Computed values

| crystal | symmetry | case | method | result | measured |
|---|---|---|---|---|---|
| NbO2Cl | Pnma | - | r2SCAN+rVV10 | density 4.19 g/cm³; energy above competing phases 11 meV/atom; cohesive energy 5.97 eV/atom | - |
| PbSi5O12 | C2/m | - | r2SCAN | density 5.68 g/cm³; energy above competing phases 276 meV/atom; cohesive energy 5.75 eV/atom | - |
| Pt4Be3 | Im-3m | - | r2SCAN | density 15.55 g/cm³; energy above competing phases 40 meV/atom; cohesive energy 5.56 eV/atom; states at Fermi level 0.26 per eV per atom | - |
| α-PbO2-type magnesium fluoride | - | - | r2SCAN | density 3.22 g/cm³; energy above competing phases 7 meV/atom; cohesive energy 4.98 eV/atom | MgF2 (P42/mnm): cohesive energy = 336.82 kcal/mol (single crystal, atomization enthalpy at 298.15 K); MgF2 (sellaite, P42/mnm): density = 3.177 g/cm³ (X-ray) |
| trigonal InBi2PSe3 | No. 156 | - | r2SCAN+rVV10 | density 6.77 g/cm³; energy above competing phases 74 meV/atom; cohesive energy 3.11 eV/atom | - |
| orthorhombic AlAuLi2As2 | No. 72 | - | r2SCAN+rVV10 | density 6.00 g/cm³; energy above competing phases 65 meV/atom; cohesive energy 3.36 eV/atom | - |
| cubic CdSr | No. 221 | - | r2SCAN | density 5.04 g/cm³; energy above competing phases -30 meV/atom; cohesive energy 1.78 eV/atom; states at Fermi level 0.68 per eV per atom | - |
| cubic Be2Rh | No. 227 | - | r2SCAN | density 7.00 g/cm³; states at Fermi level 0.422 per eV per atom | Be2Rh (phase not stated): density = 6.775 g/cm³ (X-ray density) |
| orthorhombic NiSrO2 | No. 63 | - | r2SCAN+U+rVV10 | density 5.43 g/cm³; energy above competing phases 141 meV/atom | - |
| NaPa2TaO8 | I-42m | - | r2SCAN+rVV10 | density 8.85 g/cm³; energy above competing phases 75 meV/atom; cohesive energy 7.28 eV/atom | - |
| tetragonal TiGeTe | No. 129 | - | PBEsol | density 7.32 g/cm³; states at Fermi level 0.32 per eV per atom | - |
| 2H-NbLiSe2 | No. 194 | - | r2SCAN | density 5.87 g/cm³; cohesive energy 4.51 eV/atom | - |
| tetragonal Ag2CaSi2 | No. 139 | - | PBE | density 5.34 g/cm³; energy above competing phases -16 meV/atom; cohesive energy 3.51 eV/atom; states at Fermi level 0.28 per eV per atom | - |
| orthorhombic ordered W0.5Mo0.5Se2 | No. 51 | - | r2SCAN | density 7.58 g/cm³; energy above competing phases -2 meV/atom; cohesive energy 4.63 eV/atom | - |
| orthorhombic Al2MgSr | No. 63 | - | r2SCAN | density 2.59 g/cm³; energy above competing phases 29 meV/atom; cohesive energy 2.87 eV/atom; states at Fermi level 0.46 per eV per atom | - |
| rhombohedral TlLi2As | No. 160 | - | r2SCAN | density 6.04 g/cm³; cohesive energy 2.51 eV/atom | - |
| orthorhombic GaNaOSe | No. 26 | - | r2SCAN+rVV10 | density 3.96 g/cm³; energy above competing phases 22 meV/atom; cohesive energy 3.97 eV/atom | - |
| Na2Ti2O4(OH)2·H2O | P2 | - | r2SCAN+rVV10 | density 3.01 g/cm³; energy above competing phases 49 meV/atom; cohesive energy 4.92 eV/atom | - |
| monoclinic Mo2Nb2O11 | No. 5 | - | r2SCAN+rVV10 | density 4.38 g/cm³; energy above competing phases 22 meV/atom; cohesive energy 6.25 eV/atom | - |
| rhombohedral LiF3 | No. 167 | - | r2SCAN | density 2.55 g/cm³; energy above competing phases 306 meV/atom | - |
| tetragonal AgKSe | No. 129 | - | r2SCAN | density 4.80 g/cm³; energy above competing phases 19 meV/atom; cohesive energy 2.89 eV/atom | density = 4.84 g/cm³ (PbFCl type, X-ray density, X-ray diffraction) |
| LiCaCd | Cmcm | - | r2SCAN | density 3.52 g/cm³; energy above competing phases 1 meV/atom; cohesive energy 1.83 eV/atom; states at Fermi level 0.54 per eV per atom | - |
| LiMg2In2 | Cmmm | no spin | r2SCAN | density 4.40 g/cm³; cohesive energy 2.16 eV/atom; states at Fermi level 0.306 per eV per atom | - |
| monoclinic AuTeSe | No. 13 | - | r2SCAN+rVV10 | density 9.02 g/cm³; energy above competing phases 40 meV/atom; cohesive energy 3.06 eV/atom; states at Fermi level 0.20 per eV per atom | - |
| tetragonal thorium monoselenide (ThSe) | No. 129 | - | r2SCAN+rVV10 | density 9.92 g/cm³; cohesive energy 6.28 eV/atom; states at Fermi level 0.625 per eV per atom | ThSe (NaCl type, Fm-3m): density = 10.16 g/cm³ (X-ray density, X-ray diffraction) |
| orthorhombic Ta2NiS5 | No. 63 | - | r2SCAN+rVV10 | density 6.12 g/cm³; energy above competing phases 1 meV/atom; cohesive energy 5.69 eV/atom; states at Fermi level 0.10 per eV per atom | - |
| tetragonal Rh2Li5 | No. 127 | - | r2SCAN+rVV10 | density 3.87 g/cm³; cohesive energy 2.89 eV/atom; states at Fermi level 0.207 per eV per atom | - |
| trigonal Ga4NbZr7 | No. 164 | - | PBEsol | density 7.38 g/cm³; states at Fermi level 0.73 per eV per atom | - |
| SrI2 | Pnma | - | r2SCAN+rVV10 | density 4.47 g/cm³; energy above competing phases -695 meV/atom; cohesive energy 3.56 eV/atom | SrI2 (Pbca): density = 4549 kg/m³ (298 K), cohesive energy = 3.23 eV per atom (heats of formation) |
| rhombohedral K3SbSe3S | No. 161 | - | r2SCAN | density 3.29 g/cm³; energy above competing phases 0 meV/atom; cohesive energy 3.00 eV/atom | - |
| Li2CdGe | F-43m | - | r2SCAN | density 4.95 g/cm³; energy above competing phases 8 meV/atom; cohesive energy 2.35 eV/atom | - |
| orthorhombic CdPdMg | No. 62 | - | r2SCAN | density 7.65 g/cm³; energy above competing phases 35 meV/atom; cohesive energy 2.74 eV/atom; states at Fermi level 0.23 per eV per atom | - |